When a Si dangling bond (backed by three Si, a model of the Pb1 centre) near the interface of Si4O5N2 on (001) silicon (1.0 Å into the Si from interface 2, total charge 0, reaction: Si-H → bare Si + H in a nearby bond) is calculated with RPBE (remark: one path at one site in one model; the same calculation in HSE06 missed its lab check), the Ea,fwd is 2.23 eV.
We ran HSE06 on a regular In-O bond near the interface of amorphous Al2O3 on bixbyite In2O3(001) (0.6 Å into the bixbyite In2O3 from interface 2, total charge 0, reaction: In-O + H2O → In-OH + H-O) (remark: one path at one site in one model; the reactants have a lower arrangement; not checked against measurements) and found that its Ea,fwd is 0.67 eV and its reaction energy is 0.40 eV.
We ran r2SCAN+rVV10 on regular bond between two silicon atoms near the Si(001)/SiO2 interface (0.2 Å into the amorphous SiO2 from interface 2, total charge 0, reaction: Si-Si + HCl → Si-Cl + H-Si) (remark: one path at one site in one model; an end point may not be fully relaxed; more than one step, with one saddle converged; not checked against measurements) and found that its Ea,fwd is 2.62 eV.
We ran r²SCAN on an N vacancy near the interface of SiO2 on the polar faces of GaN (1.3 Å into the GaN from interface 1, the Ga face, (0001), of GaN against SiO2, total charge +2, reaction: H in the N vacancy → the vacancy + H on a nearby anion) (remark: one path at one site in one model; not checked against measurements) and found that its Ea,fwd is 1.30 eV, its reverse activation energy is 1.72 eV and its reaction energy is -0.42 eV.
When oxygen vacancy (V_O) close to the interface between amorphous SiO2 and amorphous InGaZnO4 (2.2 Å into the amorphous InGaZnO4 from interface 1, total charge +1, reaction: H in the O vacancy → the vacancy + H on a nearby anion) is calculated with HISS (remark: one path at one site in one model; an end point may not be fully relaxed; may include a change elsewhere in the stack; not checked against measurements), the Ea,fwd is 1.72 eV.
When an O vacancy near the interface of HfO2/SiO2 on Si(110) (0.5 Å into the amorphous SiO2 from interface 1, the upper (110) face of Si against SiO2, total charge 0, reaction: Si-Si + H2 → Si-H + H-Si) is calculated with RPBE (remark: one path at one site in one model; not checked against measurements), the Ea,fwd is 1.09 eV, the reverse activation energy is 1.78 eV and the reaction energy is -0.69 eV.
When a Si dangling bond backed by two C and one N near the nitrided SiO₂/4H-SiC(112̄0) interface (0.6 Å into the 4H-SiC from interface 1, total charge 0, reaction: Si-H + HF → Si-F + H2) is calculated with r²SCAN (remark: one path at one site in one model; not checked against measurements), the Ea,fwd is 1.21 eV.
When a Si dangling bond (backed by two Si and one Ge, a model of the Pb1 centre) near the interface of SiO2/Si0.75Ge0.25(001) strained to Si (1.0 Å into the Si0.75Ge0.25 from interface 1, total charge -1, reaction: Si-H + H in a bond of the channel → bare Si + H2) is calculated with HISS (remark: one path at one site in one model; the bonds that change differ from those named; the reactants have a lower arrangement; the same calculation in HSE06 missed its lab check), the Ea,fwd is 1.45 eV.
We ran r²SCAN on the dangling orbital on arsenic coordinated by two Ga and one Al in the vicinity of the interface that Al2O3 forms with the As-terminated (001) surface of GaAs (1.0 Å into the GaAs from interface 2, the lower As-terminated (001) face of GaAs against Al2O3, total charge 0, reaction: As• + H2 → As-H + H) (remark: one path at one site in one model; the released atom ends up bonded, not free; not checked against measurements) and found that its Ea,fwd is 0.48 eV.
We ran LC-ωPBE on a Si dangling bond back-bonded to three N atoms near the Si3N4/GaN(1-100) interface (5.0 Å into the amorphous Si3N4 from interface 2, total charge 0, reaction: Si• + H2 → Si-H + H) (remark: one path at one site in one model; the bonds that change differ from those named; the released atom ends up bonded, not free; an end point may not be fully relaxed; not checked against measurements) and found that its Ea,fwd is 0.44 eV.
When an Al dangling bond bonded to three N, close to the interface of Si3N4 on polar Al0.25Ga0.75N faces (0.7 Å into the Al0.25Ga0.75N from interface 1, the metal face, (0001), of Al0.25Ga0.75N against Si3N4, total charge 0, reaction: Al• + H2 → Al-H + H) is calculated with HISS (remark: one path at one site in one model; the H2 is bound to the site; the released atom ends up bonded, not free; not checked against measurements), the Ea,fwd is 0.49 eV, the reverse activation energy is 1.37 eV and the reaction energy is -0.88 eV.
We ran HISS on a Si dangling bond with two Ge back bonds and one Si back bond near the interface between a HfO2/SiO2 stack and Si0.75Ge0.25(001) strained to the Si lattice constant (0.6 Å into the Si0.75Ge0.25 from interface 4, the lower (001) face of Si0.75Ge0.25 against SiO2, total charge 0, reaction: Si-H → H in one of that atom's back bonds) (remark: one path at one site in one model; the same calculation in HSE06 missed its lab check) and found that its Ea,fwd is 1.73 eV, its reverse activation energy is 0.27 eV and its reaction energy is 1.46 eV.
When a Si dangling bond (backed by three Si) near the interface of HfO2 on Si(001) (0.7 Å into the Si from interface 2, the lower (001) face of Si against HfO2, total charge 0, reaction: Si• + NH3 → Si-NH2 + H) is calculated with r2SCAN+rVV10 (remark: one path at one site in one model; the released atom ends up bonded, not free; more than one step, with one saddle converged; not checked against measurements), the Ea,fwd is 1.12 eV and the reverse activation energy is 1.18 eV.
When non-defect Ga-O bond near the interface of a-InGaZn4O7 covered by a-Al2O3 (0.3 Å into the amorphous InGaZn4O7 from interface 1, total charge 0, reaction: Ga-O + H2 → Ga-H + H-O) is calculated with r²SCAN (remark: one path at one site in one model; an end point may not be fully relaxed; not checked against measurements), the Ea,fwd is 0.98 eV.
We ran HSE06 on oxygen vacancy (V_O) close to the interface between amorphous HfO2 and amorphous In2O3 (0.0 Å into the amorphous HfO2 from interface 1, total charge +1, reaction: H in the O vacancy → the vacancy + H on a nearby anion) (remark: one path at one site in one model; an end point may not be fully relaxed; may include a change elsewhere in the stack; more than one step, with one saddle converged; not checked against measurements) and found that its Ea,fwd is 2.12 eV.
When an As dangling bond (backed by one Al, one Ga and one In) near the interface of Al2O3 on As-terminated In0.5Ga0.5As(001) (1.0 Å into the In0.5Ga0.5As from interface 2, the lower As-terminated (001) face of In0.5Ga0.5As against Al2O3, total charge 0, reaction: As-H → bare As + H in a nearby bond) is calculated with HSE06 (remark: one path at one site in one model; the bonds that change differ from those named; an end point may not be fully relaxed; more than one step, with one saddle converged; not checked against measurements), the Ea,fwd is 1.29 eV.